Computed values

## amorphous mixed oxide of indium, gallium and zinc in the atomic proportions 3:1:1, O atom (neighbours Ga at 1.81 Å (which has 4 O), Zn at 1.99 Å (4 O), In at 2.17 Å (5 O); 2.47 Å from the defect) at an O vacancy (charge +2; the missing O was bonded to 2 In, 1 Ga and 1 Zn; nearest metals Zn at 2.3 Å, In at 2.5 Å, In at 2.7 Å, Ga at 2.9 Å and In at 3.1 Å), broadened by 1 eV, energy scale aligned to the experimental peak of ZnO
r²SCAN with a full core hole results
remark: such values missed their lab check; a learned potential made the glass
onset of the O K-edge absorption (where the cross-section reaches 0.25 Mb): 531.73 eV
centroid of the O K-edge absorption (over 528 to 548 eV): 538.62 eV
peak energy of the O K-edge absorption (1st of 4 peaks): 533.2 eV
peak energy of the O K-edge absorption (2nd of 4 peaks): 537.0 eV
peak energy of the O K-edge absorption (3rd of 4 peaks): 538.8 eV
peak energy of the O K-edge absorption (4th of 4 peaks): 546.4 eV

## indium gallium oxide (amorphous, 3 In per 1 Ga), O atom (neighbours Ga at 1.97 Å (which has 6 O), In at 2.10 Å (5 O), In at 2.19 Å (6 O), In at 2.29 Å (6 O)), undefected host, quenched structure no. 7, broadening width 1 eV, energies corrected to reproduce the experimental peak in ZnO
r²SCAN with half a core hole results
remark: such values missed their lab check; a learned potential made the glass
onset of the O K-edge absorption (where the cross-section reaches 0.25 Mb): 531.96 eV
centroid of the O K-edge absorption (over 528 to 548 eV): 538.84 eV
peak energy of the O K-edge absorption (1st of 3 peaks): 534.0 eV
peak energy of the O K-edge absorption (2nd of 3 peaks): 539.4 eV
peak energy of the O K-edge absorption (3rd of 3 peaks): 547.0 eV

## amorphous InGaZnO<sub>4</sub> cooled from the melt at 3 K/ps, O atom (neighbours Zn at 2.03 Å (which has 4 O), In at 2.16 Å (5 O), In at 2.17 Å (6 O), In at 2.31 Å (5 O)), undefected host, quenched structure no. 7, broadening width 1 eV, energies corrected to reproduce the experimental peak in ZnO
r²SCAN with a full core hole results
remark: such values missed their lab check; a learned potential made the glass
onset of the O K-edge absorption (where the cross-section reaches 0.25 Mb): 531.79 eV
centroid of the O K-edge absorption (over 528 to 548 eV): 538.15 eV
peak energy of the O K-edge absorption (the only peak): 533.1 eV

## indium gallium oxide (amorphous, 2 In per 1 Ga), O atom (of a hydroxyl; neighbours Ga at 1.93 Å (which has 5 O), In at 2.21 Å (6 O), Ga at 2.34 Å (5 O); H at 0.983 Å; 0.98 Å from the defect) at interstitial H (charge +1; as a hydroxyl; nearest metals Ga at 2.4 Å, In at 2.6 Å, Ga at 2.8 Å, Ga at 2.9 Å and In at 3.0 Å), broadened by 1 eV, energy scale aligned to the experimental peak of ZnO
LAK with a full core hole on r²SCAN geometries results
remark: such values missed their lab check; a learned potential made the glass
onset of the O K-edge absorption (where the cross-section reaches 0.25 Mb): 533.75 eV
centroid of the O K-edge absorption (over 528 to 548 eV): 539.60 eV
peak energy of the O K-edge absorption (1st of 2 peaks): 537.2 eV
peak energy of the O K-edge absorption (2nd of 2 peaks): 539.3 eV

## gallium zinc oxide (amorphous, 2 Ga per 1 Zn), O atom (neighbours Ga at 1.81 Å (which has 4 O), Ga at 1.84 Å (4 O), Ga at 1.90 Å (5 O)), undefected host, quenched structure no. 1, broadening width 1 eV, energies corrected to reproduce the experimental peak in ZnO
r²SCAN with a full core hole results
remark: such values missed their lab check; a learned potential made the glass
onset of the O K-edge absorption (where the cross-section reaches 0.25 Mb): 533.33 eV
centroid of the O K-edge absorption (over 528 to 548 eV): 538.99 eV
peak energy of the O K-edge absorption (1st of 2 peaks): 535.2 eV
peak energy of the O K-edge absorption (2nd of 2 peaks): 537.9 eV

## gallium zinc oxide (amorphous, 1 Ga per 1 Zn), O atom (of those within 4 Å) whose 1s level changes most at an O vacancy (charge +2)
r²SCAN with a full core hole results
remark: such values missed their lab check; a learned potential made the glass; most sites include a lasting rearrangement of the glass
onset of the O K-edge absorption (where the cross-section reaches 0.25 Mb, with 1 eV broadening, calibrated to ZnO's measured peak, mean over 36 sites): 532.46 eV
onset of the O K-edge absorption (where the cross-section reaches 0.25 Mb, with 1 eV broadening, calibrated to ZnO's measured peak, lowest of 36 sites): 531.50 eV
onset of the O K-edge absorption (where the cross-section reaches 0.25 Mb, with 1 eV broadening, calibrated to ZnO's measured peak, highest of 36 sites): 533.29 eV
scatter (1σ) of the onset of the O K-edge absorption (over 36 sites): 0.47 eV
onset of the O K-edge absorption (where the cross-section reaches 0.25 Mb, with 1 eV broadening, calibrated to ZnO's measured peak, mean over the 12 sites where it's bonded to 2 Ga and 1 Zn): 532.40 eV
onset of the O K-edge absorption (where the cross-section reaches 0.25 Mb, with 1 eV broadening, calibrated to ZnO's measured peak, mean over the 3 sites where it's bonded to 2 Ga and 2 Zn): 532.65 eV

## indium zinc oxide (amorphous, 1 In per 2 Zn), O atom (neighbours Zn at 1.87 Å (which has 3 O), Zn at 1.99 Å (4 O), Zn at 2.00 Å (4 O), Zn at 2.03 Å (4 O); 2.8 Å from the defect) at an O vacancy (charge +2; the missing O was bonded to 1 In and 3 Zn; nearest metals Zn at 1.6 Å, Zn at 2.2 Å, Zn at 2.2 Å, In at 3.2 Å and In at 3.3 Å), broadened by 1 eV, energy scale aligned to the experimental peak of ZnO
LAK with a full core hole on r²SCAN geometries results
remark: such values missed their lab check; a learned potential made the glass; includes a lasting rearrangement of the glass
onset of the O K-edge absorption (where the cross-section reaches 0.25 Mb): 532.06 eV
centroid of the O K-edge absorption (over 528 to 548 eV): 538.53 eV
peak energy of the O K-edge absorption (1st of 4 peaks): 533.9 eV
peak energy of the O K-edge absorption (2nd of 4 peaks): 536.9 eV
peak energy of the O K-edge absorption (3rd of 4 peaks): 542.4 eV
peak energy of the O K-edge absorption (4th of 4 peaks): 547.3 eV

## amorphous mixed oxide of indium, gallium and zinc in the atomic proportions 1:3:6, mean spectrum of 8 random O atoms, undefected host, quenched structure no. 8, broadening width 1 eV, energies corrected to reproduce the experimental peak in ZnO
r²SCAN with a full core hole results
remark: such values missed their lab check; a learned potential made the glass
onset of the O K-edge absorption (where the cross-section reaches 0.25 Mb): 532.15 eV
centroid of the O K-edge absorption (over 528 to 548 eV): 538.58 eV
peak energy of the O K-edge absorption (the only peak): 534.9 eV

## indium zinc oxide (amorphous, 2 In per 1 Zn), O atom (neighbours In at 2.08 Å (which has 5 O), In at 2.08 Å (5 O), In at 2.18 Å (6 O)), undefected host, quenched structure no. 4, broadening width 1 eV, energies corrected to reproduce the experimental peak in ZnO
r²SCAN with half a core hole results
remark: such values missed their lab check; a learned potential made the glass
onset of the O K-edge absorption (where the cross-section reaches 0.25 Mb): 530.98 eV
centroid of the O K-edge absorption (over 528 to 548 eV): 538.45 eV
peak energy of the O K-edge absorption (1st of 2 peaks): 533.2 eV
peak energy of the O K-edge absorption (2nd of 2 peaks): 537.0 eV

## amorphous In-Zn oxide (In:Zn = 1:5), O atom (of a hydroxyl; neighbours Zn at 2.03 Å (which has 4 O), In at 2.24 Å (6 O), In at 2.26 Å (5 O); H at 1.011 Å; 1.01 Å from the defect) at interstitial H (charge +1; as a hydroxyl; nearest metals Zn at 2.3 Å, Zn at 2.4 Å, In at 2.5 Å, In at 2.7 Å and Zn at 2.9 Å), 1 eV broadening, energy scale calibrated to ZnO's measured peak
r²SCAN with a full core hole results
remark: such values missed their lab check; a learned potential made the glass
onset of the O K-edge absorption (where the cross-section reaches 0.25 Mb): 533.00 eV
centroid of the O K-edge absorption (over 528 to 548 eV): 539.52 eV
peak energy of the O K-edge absorption (1st of 2 peaks): 534.7 eV
peak energy of the O K-edge absorption (2nd of 2 peaks): 539.6 eV

## indium gallium oxide (amorphous, 1 In per 2 Ga), O atom (neighbours Ga at 1.91 Å (which has 5 O), In at 2.07 Å (5 O), In at 2.15 Å (7 O)), undefected host, quenched structure no. 3, broadening width 1 eV, energies corrected to reproduce the experimental peak in ZnO
LAK with a full core hole on r²SCAN geometries results
remark: such values missed their lab check; a learned potential made the glass
onset of the O K-edge absorption (where the cross-section reaches 0.25 Mb): 531.77 eV
centroid of the O K-edge absorption (over 528 to 548 eV): 538.69 eV
peak energy of the O K-edge absorption (1st of 3 peaks): 533.4 eV
peak energy of the O K-edge absorption (2nd of 3 peaks): 536.3 eV
peak energy of the O K-edge absorption (3rd of 3 peaks): 538.2 eV

## gallium zinc oxide (amorphous, 1 Ga per 5 Zn), O atom (of a hydroxyl; neighbours Zn at 1.99 Å (which has 4 O), Zn at 2.09 Å (4 O), Zn at 2.10 Å (4 O); H at 0.968 Å; 0.97 Å from the defect) at interstitial H (charge +1; as a hydroxyl; nearest metals Zn at 2.4 Å, Zn at 2.6 Å, Zn at 2.6 Å, Zn at 3.0 Å and Ga at 3.0 Å), broadened by 1 eV, energy scale aligned to the experimental peak of ZnO
LAK with a full core hole on r²SCAN geometries results
remark: such values missed their lab check; a learned potential made the glass
onset of the O K-edge absorption (where the cross-section reaches 0.25 Mb): 532.90 eV
centroid of the O K-edge absorption (over 528 to 548 eV): 539.02 eV
peak energy of the O K-edge absorption (the only peak): 535.6 eV